DFT results

ωB97X-D3(BJ) gives the pre-reactive complex for gas-phase ligand exchange between Sn(CH3)2Cl2 and Al(CH3)3 to form Sn(CH3)3Cl and Al(CH3)2Cl (spin singlet) a ΔS(298 K, 1 bar) relative to separated reactants of -170.9 J/(mol K) and a net Hirshfeld charge on the first reactant moiety of 0.23 e. HSE06 hybrid DFT gives a defect pair of a Mg-for-Ga substitution and the Ga self-interstitial in β-Ga2O3 (minimum-energy configuration at every charge state) (remark: not checked against measurements) a (+2/0) charge transition level above the VBM at -1.5% hydrostatic volume change of 4.264 eV, a (+2/0) charge transition level above the VBM at +1.5% hydrostatic volume change of 4.057 eV, a CTL (+2/0) referenced to the valence band edge, -2% in-plane biaxial strain on (001) of 4.277 eV, a defect level E(+2/0) − E_v, uniaxially stressed along [100] to -1% strain of 4.180 eV and a defect level E(+2/0) − E_v, uniaxially stressed along [100] to +1% strain of 4.139 eV. RPBE//rev-vdW-DF2 predicts that Si2H6(ads) → SiH3SiH2(ads) + H(ads) on Si-terminated NbSi2(10-12), CH3-precovered at 7.8 nm⁻² (surface cell area 1.53 nm²) (remark: the surface itself rearranges; the layer rearranges into a higher form than its reference, and a lower one may exist; may include a further rebuilding of the surface; only an estimate, as no saddle converged) has a reverse activation barrier from the separately adsorbed products of 0.96 eV. r²SCAN+rVV10//rev-vdW-DF2 predicts that the dissociation of adsorbed Ir(cyclo[C(CH2)CHCHCHCH]) into adsorbed Ir and adsorbed cyclo[C(CH2)CHCHCHCH] on Ir(211) precovered with 3.7 O per square nanometre (surface cell area 1.09 nm²) (remark: the same calculation in rev-vdW-DF2 missed its lab check on clean surfaces' barriers; the barrier may be far too high, as the path may not begin at the reactant's lowest pose; the layer rearranges into a higher form than its reference, and a lower one may exist; the clean surface was searched harder than the layer; DFT didn't follow the whole path; it binds differently on the clean surface) has a difference in gas-referenced transition-state energy between the covered and clean surfaces (covered − clean) of 1.73 eV. HSE06 on r²SCAN geometries predicts that a Ga atom (bonded to 4 O; to 5 O without the defect; 2.37 Å from the defect) at an O vacancy holding one H (charge -1; as H on metal; the missing O was bonded to 3 Ga and 1 Zn; nearest metals Ga at 1.5 Å, Ga at 1.8 Å, Zn at 2.2 Å, Ga at 2.4 Å and Zn at 3.4 Å) in amorphous oxide with a metal composition of In:Ga:Zn = 1:4:1 (remark: such values missed their lab check; a learned potential made the glass; it may ionize in a larger cell; metals trap two of the electrons, and in HSE06 such forms are almost never as stable as charge +1) has a C_Q(⁷¹Ga) of -18.3 MHz. ωB97X-D3(BJ) gives gas-phase abstraction from AlH(CH3)2 by atomic bromine to form AlH(CH2)(CH3) and HBr a molar reaction entropy Δ_rS at T = 298 K and p = 1 bar of 20.4 J/(mol K) and a zero-point energy correction to the reaction enthalpy of -15.9 kJ mol⁻¹. r2SCAN meta-GGA gives Ca on B's site in Al7BN8 in Cm (an ordered alloy) a minimum Ca–N interatomic distance in charge state 0 of 2.23 Å, a Ca displacement from the ideal lattice site, charge state 0 of 0.13 Å, a minimum Ca–N interatomic distance in charge state -1 of 2.24 Å and a Ca displacement from the ideal lattice site, charge state -1 of 0.19 Å. r2SCAN meta-GGA predicts that Ta at the Σ7 (321)[-111] symmetric tilt grain boundary in fcc Cu (substituting for Cu, 1.05 solute atoms per nm²) has a nearest-neighbor Ta-Cu distance (shortest) of 2.56 Å, a net Bader charge of the Ta solute atom of 1.25 e and a Δδ_n (normal expansion, relative to clean GB) of 0.02 Å. transition-state theory with Eckart tunneling on PBE0-D3(BJ)//ωB97X-D3(BJ) gives the gas-phase reaction Ni(acac)2 + SiH2Cl2 → Ni(SiHCl2)(acac) + Hacac (Hacac: acetylacetone (enol), acac: acetylacetonate) (remark: not checked against measurements; a ground state's spin is unsure; needs a change of spin, so may be far slower) a log10 k_HPL (triplet pathway, T = 100 °C, k in cm³/molecule/s) of -30.9, a log10 k_HPL (triplet pathway, T = 200 °C, k in cm³/molecule/s) of -27.6, a log10 k_HPL (triplet pathway, T = 300 °C, k in cm³/molecule/s) of -25.5 and a log10 k_HPL (triplet pathway, T = 400 °C, k in cm³/molecule/s) of -23.9. LAK on r²SCAN geometries gives a Ga atom (bonded to 4 O; 3.20 Å from the defect) at an O vacancy with one H 2.2 Å away (charge -1; as H on metal; the missing O was bonded to 1 In and 3 Zn; the metals nearest to the vacant site are Zn at 1.5 Å, In at 1.9 Å, Zn at 2.4 Å, Zn at 2.5 Å and Zn at 3.7 Å) in amorphous oxide with a metal composition of In:Ga:Zn = 2:1:2 (remark: such values missed their lab check; a learned potential made the glass; metals trap two of the electrons, and in HSE06 such forms are almost never as stable as charge +1; the sign means little, as η is near 1) a C_Q(⁷¹Ga) of 18.4 MHz. HISS predicts that one N atom replacing one O atom in a-InGaZnO4 at a reduced density of 4.75 g/cm³ (O site, original bond lengths 1.84 Å (Ga), 2.04 Å (In), 2.11 Å (In), Fermi energy at the CBM, relative to ½N2 and ½O2) (remark: a learned potential made the glass; not checked against measurements, and a related check on crystals missed; one site in one model) has an E_f (q = +1) of 5.46 eV. PBEsol on r²SCAN geometries predicts that one impact of a neutral 5 eV O atom on a-Si3N4 with F and NH after structural rearrangement (polar angle 0°, aim 0.1 Å from highest Si, trajectory clearing F at 0.6 Å above the top by 0.69 Å and Si at 0.8 Å below the top by 0.10 Å, T_slab = 0 K) (remark: not checked against measurements; one trajectory, not a mean; a learned potential made the glass) has a post-impact energy change, relaxed slab holding the O plus departed species at rest, referenced to the pristine slab plus free projectile of -3.47 eV.